Calculated properties

| crystal | case | theory | remark | Fermi contact hyperfine parameter a of ¹¹⁵In [MHz] | anisotropic ¹¹⁵In hyperfine interaction constant b (A∥ = a + 2b) [MHz] |
|---|---|---|---|---|---|
| c-In2O3 | Mo-Mg pair (Mo_{In}–Mg_{In}), charge +1, spin 1/2, on the In site with 6 O at a mean 2.18 Å and the In site with 6 O at a mean 2.19 Å, about C1 symmetry, nucleus: In with 6 O at 2.12 to 2.29 Å, 3.34 Å from the atom with the most spin | r2SCAN on HSE06 geometries | the isotropic part lacks core polarization | 319 | 5.78 |